We ran r2SCAN + transition-state theory on interstitial H in amorphous In-Ga-Zn oxide (In:Ga:Zn = 3:1:2) (168-atom sample no. 7) (remark: a learned potential made the glass; not checked against measurements) and found that its ratio of proton to deuteron diffusion coefficients at 100 °C is 1.7 and its ratio of proton to deuteron diffusion coefficients at 200 °C is 1.7.